Calculated properties

## MgPt5As (space group P4/mmm, tetragonal), after r2SCAN structural relaxation
LAK + Boltzmann transport with a constant relaxation time results
remark: the same calculation in r2SCAN missed its lab check on Hall coefficients for a constant mean free path
weak-field ordinary Hall coefficient at 295 K with the magnetic field along the a axis: 4.09 ×10⁻¹⁰ m³/C
weak-field ordinary Hall constant at 295 K for a c-axis field (positive if hole-like): 1.79 ×10⁻¹⁰ m³/C
ordinary Hall effect (OHE) coefficient averaged over orientations at 295 K (weak field, negative for electrons): 3.32 ×10⁻¹⁰ m³/C

## aqueous equilibrium [Sc(NH3)(H2O)7]³⁺ ⇌ [Sc(NH3)(OH)(H2O)4]²⁺ + 2 H2O + H⁺
PBE0-D3(BJ)/SMD//B3LYP-D4 with no outer waters and a literature proton hydration energy results
remark: the same calculation in ωB97M-V/SMD missed its lab check; the method's mean absolute error on like measurements is 4.1 log units
negative base-10 logarithm of the acid dissociation constant at 25 °C: -3.4

## single gas-phase pair of neutral Rb and Au atoms, positive sign corresponds to δ+ on Au, lowest electronic state obtained
scalar-relativistic r2SCAN results
electric dipole moment at an internuclear distance of 0.8 Å: -4.35 D
electric dipole moment at an internuclear distance of 0.9 Å: -3.61 D
electric dipole moment at an internuclear distance of 1 Å: -3.79 D
electric dipole moment at an internuclear distance of 1.1 Å: -4.17 D
electric dipole moment at an internuclear distance of 1.2 Å: -4.60 D
electric dipole moment at an internuclear distance of 1.3 Å: -5.01 D

## hydrogenated amorphous silicon nitride (a-SiN:H, 20 at.% H, Si44N62H26 supercell), one CH4 molecule, static geometry at the minimum-energy site of one simulation cell, centre 1.91 Å from the closest atom of the guest-free glass, closest contact H···H = 1.91 Å
r2SCAN+rVV10 results
remark: the glass is a bond-switching model
total Bader charge of the molecule: -0.02 e
longest intramolecular bond length: 1.091 angstrom
largest atomic displacement u_max (glass atoms only): 0.47 angstrom
glass strain energy: 0.22 eV

## bare a-InGaZnO4, C atom (in C2H5; bonded to 3 H and C) of reacted ZnEt2 (split into C2H5Zn (on O) and C2H5 (on In)), adsorbed at an areal density of 0.86/nm²
r2SCAN ΔSCF on r2SCAN+rVV10 geometries results
remark: not checked against measurements; one small patch, and a learned potential made the glass; other products may be lower
core-level C 1s binding-energy shift (relative to C bonded to 3 H and C in gaseous ZnEt2): 0.20 eV
initial-state part of the C 1s shift (relative to C bonded to 3 H and C in gaseous ZnEt2): 1.47 eV
final-state (screening) part of the C 1s shift (relative to C bonded to 3 H and C in gaseous ZnEt2): -1.27 eV

## hydroxylated wurtzite ZnO(0001), with 5.6 bridging OH per nm², surface Zn atom (bonded to 3 O, and to Cl of the adsorbate; 1.3 Å below the adsorbate-free surface's top heavy atom) beside reacted AlMe2Cl (split into C2H6Al (on O) and Cl (on Zn)), coverage 0.92 per nm²
HSE06 ΔSCF on r2SCAN+rVV10 geometries results
remark: its lab check passed, but had no case like this; the slab has an unscreened polarization field; the slab's own field lowers the top's lines by roughly 0.2 eV against the substrate's; other products may be lower
Zn 2p3/2 core-level shift with respect to the substrate line: 0.47 eV

## CHCHC dissociation into CHC and CH on the Si-terminated (011) surface of PtSi (lattice axes b < a < c)
harmonic transition-state theory on RPBE//rev-vdW-DF2 results
log10 of the forward rate constant in s⁻¹ at 200 °C: -6.0
log10 of the forward rate constant in s⁻¹ at 300 °C: -2.5
log10 of the forward rate constant in s⁻¹ at 400 °C: 0.1

## single Na atom on suspended single-layer 1T-PtS2 with one V_S in the top face
rev-vdW-DF2 on r2SCAN+rVV10 geometries results
remark: the same calculation in r2SCAN+rVV10 missed its lab check
binding energy at the most stable site, relative to the free atom (positive = bound): 2.32 eV
transition-state energy for penetration relative to the free atom: 0.91 eV
ΔE at the most stable site, relative to an adatom on the defect-free sheet: -0.63 eV
E_TS for penetration vs. adatom on the pristine sheet: 2.59 eV